Calculated properties

[ωB97M-V//r²SCAN+rVV10] bis(1-dimethylamino-2-propoxo)nickel adsorbed on α-cristobalite SiO2(101) with 4.9 single silanols per nm², not dissociated, surface concentration 0.61E14 cm-2 (remark: the same calculation in r2SCAN+rVV10 missed its lab check): adsorption energy (negative if bound) = -1.81 eV
[PBEsol on HSE06 geometries] monoclinic Ga₂O₃, Cu-for-Ga substitution, charge +1, spin 3/2, on the Ga site with 6 O at a mean 2.00 Å, about Cs symmetry, nucleus: O with 3 Ga at 1.86 to 2.08 Å and 1 Cu at 2.03 Å, 2.03 Å from the atom with the most spin, mean of 2 alike (remark: not a gapped ground state in this method): ¹⁷O isotropic hyperfine coupling constant = -14.1 MHz, ¹⁷O anisotropic HFCC A_aniso (A∥ = A_iso + 2A_aniso) = -7.93 MHz, oxygen-17 quadrupole coupling constant (QCC) = -2.66 MHz, ∫(ρ↑ − ρ↓) dV over the atom's Voronoi cell = 0.145 electrons
[r²SCAN+rVV10] MoO₂Cl₂ on unpassivated C54-TiSi₂(001), not dissociated, surface concentration 0.64E14 cm-2 (remark: partly dissociated, with a bond stretched by over 18%; the thin slab distorts; the surface is metastable, as it has a lower form; at best metastable, as a reacted form is lower in r2SCAN+rVV10): net atoms-in-molecules (Bader) charge on the adsorbate = -2.80 e, Δφ upon adsorption = 0.47 eV
[r²SCAN with semicore states] amorphous In-Zn oxide (In:Zn = 5:1), O atom (bonded to 3 In and 1 Zn at 1.97 to 2.39 Å), defect-free, quenched sample 1 (remark: such values missed their lab check; a learned potential made the glass): electric quadrupole coupling constant C_Q of the O-17 nucleus = -2.61 MHz
[transition-state theory on rev-vdW-DF2//r²SCAN+rVV10] amorphous HfO₂ surface bearing 6.7 OH groups per nm², reaction HfCl4 → HfCl3* + Cl* at a full inhibitor layer of trimethoxy(propyl)silane (bound by Si(nPr)(OMe)3 + H* → SiC5H13O2* + CH4O; 2.5 per nm²), 10 Pa gas pressure, 1.19 nm² cell (remark: not checked against measurements; from a constrained structure, not a true saddle; in the adsorbed product the ligand only bridges to the surface; one patch of a glass that a learned potential made; the product can fall back, so it assumes a further step that takes 1 s; the top may be a constrained point on the way into the layer; with estimated vibrations): lg(r_net / s⁻¹) per site, competing pathways excluded, T = 150 °C = -2.8, lg(r_net / s⁻¹) per site, competing pathways excluded, T = 250 °C = -4.8, lg(r_net / s⁻¹) per site, competing pathways excluded, T = 350 °C = -6.2
[ωB97M-V//ωB97X-D3(BJ)] gaseous Co(O)H, name: hydridooxocobalt: hydrogen 1s content of the orbital vacated by vertical electron removal = 55 %, oxygen 2p content of the orbital vacated by vertical electron removal = 28 %, cobalt 4s content of the orbital vacated by vertical electron removal = 13 %, root-mean-square radius of the orbital emptied on vertical ionisation = 1.7 Å
[ωB97M-V//ωB97X-D3(BJ)] gas-phase oxidative addition Ir(MeCp) + H2 → IrH2(MeCp) (remark: this method missed its lab check on transition metals' reaction enthalpies; strong spin-orbit coupling is left out): enthalpy change of the reaction at 298 K = -263.6 kJ/mol, reaction Gibbs free energy (T = 100 °C, p = 1 bar) = -212.7 kJ/mol, reaction Gibbs free energy (T = 200 °C, p = 1 bar) = -198.9 kJ/mol, reaction Gibbs free energy (T = 300 °C, p = 1 bar) = -185.0 kJ/mol, reaction Gibbs free energy (T = 400 °C, p = 1 bar) = -171.1 kJ/mol
[B2GP-PLYP-D3(BJ)//ωB97X-D3(BJ)] gas-phase dissociation TiCpCl3 → TiCl3 + Cp (remark: not checked against measurements): bond strength (BDE, 0 K) = 3.52 eV
[PBE0-D3(BJ)//ωB97X-D3(BJ)] gas-phase dissociation GaCl2(SMe) → GaCl2 + SMe (remark: not checked against measurements): bond strength (BDE, 0 K) = 3.19 eV
[r²SCAN] Si dangling bond (back-bonded to two Ge and one O) near the HfO₂/SiO₂/Si₀.₇₅Ge₀.₂₅(001) interface with Si₀.₇₅Ge₀.₂₅ strained to Si, 0.4 Å into the Si0.75Ge0.25 from interface 4, the lower (001) face of Si0.75Ge0.25 against SiO2, total charge 0, reaction: among the atoms of Si-Cl + H2O, a step that breaks Si-Cl and forms Si-O, Hf-Cl and Cl-H (remark: one path at one site in one model; a more direct path may be much lower; not checked against measurements): energy of the transition state with respect to a lone neutral passivated site and a free H₂O molecule = 0.54 eV
[B3LYP-D4/C-PCM with no outer waters] aqueous [Cd(OH)4]²⁻, tetrahedral, singlet (remark: a structure keeps a stray imaginary mode): bond distance d(O–H) for the H with the most positive atomic charge = 0.968 Å, zero-point energy = 117.7 kJ/mol, ν_sym(Cd–ligand) in the harmonic approximation = 382 cm⁻¹, co-ordination number of the cadmium centre = 4
[DFT-LDA] perovskite BaZrO3, stress-free, space group I4/mcm, pseudocubic axes a ≤ b ≤ c (remark: not checked against measurements): average bond angle at anions shared by neighboring octahedra = 171.7 degrees
[scalar-relativistic r²SCAN] free pair of neutral strontium and antimony atoms, lowest unrestricted SCF solution located: excess of α over β electrons at an interatomic distance of 0.3 Å = 5, excess of α over β electrons at an interatomic distance of 0.35 Å = 3, excess of α over β electrons at an interatomic distance of 0.4 Å = 3, excess of α over β electrons at an interatomic distance of 0.45 Å = 3, excess of α over β electrons at an interatomic distance of 0.5 Å = 5, excess of α over β electrons at an interatomic distance of 0.6 Å = 3
[r²SCAN] wurtzite BeO, complex of a Be vacancy and a H interstitial defect, charge state -1 (remark: such values missed their lab check, which had only other elements): initial-state Be 1s BE shift vs. the perfect crystal (avg. of 3 atoms, 2.4 Å from defect center) = -0.29 eV, initial-state ΔBE(Be 1s) vs. defect-free crystal (single atom at r = 2.6 Å from defect center) = -0.91 eV, initial-state Be 1s BE shift vs. the perfect crystal (avg. of 3 atoms, 2.7 Å from defect center) = -0.97 eV, initial-state Be 1s BE shift vs. the perfect crystal (avg. of 2 atoms, 2.8 Å from defect center) = -0.98 eV, initial-state Be 1s BE shift vs. the perfect crystal (avg. of 2 atoms, 2.9 Å from defect center) = -1.00 eV
[r²SCAN with semicore states] InGaZnO₄ (amorphous, quench rate = 270 K/ps), In atom (bonded to 6 O at 2.08 to 2.40 Å), pristine, quenched model 6 (remark: such values missed their lab check, which had only other elements; a learned potential made the glass; the sign means little, as η is near 1): C_Q(¹¹⁵In) = 220 MHz
[transition-state theory on HSE06-D3(BJ)//r²SCAN+rVV10] amorphous Al2O3 with 7.2 OH per nm², reaction O-H* + MoO2Cl2 → O-MoO2Cl* + HCl at a full inhibitor layer of pyrrole (bound by pyrrole + OH* → C4H4N* + H2O; 2.7 per nm²), less one molecule per cell,, 1.11 nm² cell, gas at 10 Pa (remark: not checked against measurements; no saddle was found; one patch of a glass that a learned potential made; the products lie above the transition state; the slab has a lower form; with estimated vibrations): lg(r_net / s⁻¹) per site, competing pathways excluded, T = 250 °C = 4.2, lg(r_net / s⁻¹) per site, competing pathways excluded, T = 400 °C = 3.9, lg(r_net / s⁻¹) per site, competing pathways excluded, T = 550 °C = 3.6